DFT results

PET-OMat-S (machine-learned potential) predicts that LaBaAs [Fmmm, no. 69] has an average volume per atom of 34.1 Å3/atom.

r2SCAN meta-GGA predicts that In2HfO5 [Cmcm] has an average volume per atom of 14.3 Å3/atom.

DFT (PBEsol) gives Ti6GeSi2 [P-62m, no. 189] an average volume per atom of 15.5 Å3/atom.

HSE06 hybrid DFT gives LaBaSiGe [Cmc21, no. 36] an average volume per atom of 29.6 Å3/atom.

EAM (force field) predicts that Al5Co2Ti [P2/m, no. 10] has an average volume per atom of 15.2 Å3/atom.

rVV10 gives VMo2Se5Te [Cm, no. 8] an average volume per atom of 22.1 Å3/atom.

HSE06 hybrid DFT predicts that Bi2Sr4S [I4/mmm, no. 139] has an average volume per atom of 37.9 Å3/atom.

PET-OMat-S (machine-learned potential) gives AlPt2Ba2 [R-3m, no. 166] an average volume per atom of 33.5 Å3/atom.